We ran TPSS on Al₆Si₅ (space group R-3c) (uniaxial [0001] strain of -1%) and found that its conduction-band effective mass is 0.42 mₑ.
We ran LAK on CSe2 (space group P42/mnm) (remark: doubtful) and found that its conduction-band effective mass is 0.99 mₑ.
We ran DFT (LDA) on sodium niobate (space group P4mm) (remark: doubtful) and found that its conduction-band effective mass is 0.40 mₑ.
We ran DFT (LDA) on CH₄N₂Se (space group Pmc2₁) (+1.8% shear, axes [100] and [001]) and found that its conduction-band effective mass is 1.66 mₑ.
In experiments on Ar (Fm-3m), the electron mass is 0.5 m_e (solid, from Wannier series of Xe impurity, impurity exciton spectra). When fcc Ar (space group Fm-3m) is calculated with HSE06+D3, the conduction-band effective mass is 0.61 mₑ.
We ran MGGAC on Al₂Se₃S₂ (space group Cm) (uniaxial [010] strain of +2%) and found that its conduction-band effective mass is 0.73 mₑ.
We ran DFT-PBEsol on Pb₃Y₂MoO₉ (space group P-3m1) and found that its conduction-band effective mass is 0.60 mₑ.
We ran PBEsol+U+SOC on GdAgOTe (space group P4/nmm) and found that its conduction-band effective mass is 0.18 mₑ.
When Pb5Se4Te (space group I4/m) is calculated with r2SCAN+rVV10, the conduction-band effective mass is 0.15 mₑ.
When tetragonal tungsten bronze K₀.₆Li₀.₄NbO₃ (space group P4/mbm) ((110) in-plane biaxial strain of +3%) is calculated with DFT-PBEsol, the conduction-band effective mass is 0.50 mₑ.
When LaScH₂ClI₃ (space group P3m1) is calculated with r2SCAN+D3(BJ) (remark: doubtful), the conduction-band effective mass is 1.75 mₑ.
We ran r2SCAN+D3(BJ) on C₅H₄N₂O₃S₂ (space group P-1) (under an applied pressure of 2 GPa) and found that its conduction-band effective mass is 2.00 mₑ.